1. orthorhombic Mg$_3$ZnF$_8$ [#71]: r²SCAN volume 11.0 Å³/atom
2. monoclinic WMoTe$_4$ [#12]: rev-vdW-DF2 unit-cell parameter a 28.81 Å, lattice parameter b 3.537 Å, lattice constant c 6.124 Å, density ρ 8.608 g/cm^3, average nearest-neighbor distance 2.733 Å, β (conventional cell) 102.3 °
3. orthorhombic Ga$_2$AlPAs$_2$(0 1 0) surface [#44], 4.0 Å slab: PBE ionisation energy 5.32 eV
4. monoclinic BiSbSe$_3$(0 1 0) surface [#9], 11.2 Å slab: PBEsol theoretical minimum direct band gap 0.917 eV
5. LaCuO3 [R-3c]: PBEsol formation energy per atom -2.10 eV/atom
6. trigonal AlSb$_2$BiTe$_5$ [#156], neutral tellurium antisite on the bismuth site, 36-atom host supercell, chemical potentials taken from the elemental phases: LDA (remark: doubtful: it includes the strain energy of another functional's geometry) E$_f$ 0.50 eV
7. monoclinic Sc$_3$InN$_4$(0 1 0) surface [#12], 8.0 Å slab: PBE theoretical minimum direct band gap 0.456 eV
8. 4H-tin(IV) sulfide, 2D sheet, 3 layers thick: PBE+D3(BJ) ionisation energy 6.66 eV [experimental value: SnS2 (P-3m1): ionisation energy = 6.44 eV (single crystal, 300 K, slight surface contamination, possible band bending, XPS)]